Within DFT-r2SCAN, a Ga atom (bonded to 4 O; 3.00 Å from the defect) at an O vacancy holding two H (charge 0; as two H on metals; the missing O was bonded to 2 In and 2 Zn; nearest metals In at 2.0 Å, Zn at 2.2 Å, In at 2.3 Å, Zn at 2.5 Å and Zn at 3.5 Å) in low-density amorphous InGaZnO₄ (5.53 g/cm³) (remark: not checked against measurements; a learned potential made the glass; with the core hole its sign may differ) is found to have an initial-state contribution to the Ga 1s binding energy shift from the average over Ga atoms in the defect-free film of 0.37 eV and an initial-state Ga 1s core-level shift (CLS) from the same atom's binding energy in the pristine structure of -0.16 eV.